Calculated properties

We ran hybrid DFT (HSE06) on a C–C defect pair (C_B–C_B) in c-BN (charge -1, spin 1/2, about C1 symmetry, nucleus: B with 4 N at 1.53 to 1.56 Å, 2.5 Å from the atom with the most spin) (remark: this charge is never the stable one; in a test radical the isotropic part was over 25% off the all-electron value) and found that its principal ¹¹B hyperfine coupling constant of smallest magnitude is 14.6 MHz, its ¹¹B principal hyperfine component A_2 (intermediate in magnitude) is 15.0 MHz, its boron-11 HFC principal value (largest in magnitude) is 20.0 MHz and its core spin-polarisation contribution to the ¹¹B Fermi contact term is -1.03 MHz.